InGaZnO4 with an amorphous structure, O atom (bonded to 1 In, 1 Ga and 1 Zn; 3.49 Å from the defect) at an O vacancy (charge +2; the missing O was bonded to 3 In; nearest metals In at 2.1 Å, In at 2.2 Å, In at 2.2 Å, Zn at 3.0 Å and In at 3.2 Å) by r²SCAN (remark: such values missed their lab check; a learned potential made the glass) → quadrupole coupling C_Q of ¹⁷O 5.16 MHz, field-gradient asymmetry η 0.78